Simulation summary

HSE06 on r2SCAN geometries gives an O atom (bonded to 1 In, 1 Ga and 2 Zn; 2.91 Å from the defect) at an O vacancy (charge 0; the missing O was bonded to 2 In, 1 Ga and 1 Zn; nearest metals In at 2.0 Å, In at 2.1 Å, Ga at 2.4 Å, Zn at 2.4 Å and In at 3.2 Å) in amorphous-phase InGaZnO4 (remark: such values missed their lab check; a learned potential made the glass; the sign means little, as η is near 1) a C_Q(¹⁷O) of -1.54 MHz.